Computed values

Crystal & Symmetry & Case & Method & Result \\
\hline
stibnite S3Sb2 & - & K interstitial defect (K_{i}) & r²SCAN+rVV10 & d_NN(K–S) at q = +1 2.87 Å \\
ordered GeSe0.75S0.25 & P-1, #2 & K-on-Ge substitution (KGe), an ordered alloy, on the 2i site with 1 S + 2 Se neighbours at a mean 2.53 Å & HSE06 & d_NN(K–S) at q = -1 3.08 Å; K off-site displacement, q = -1 0.53 Å \\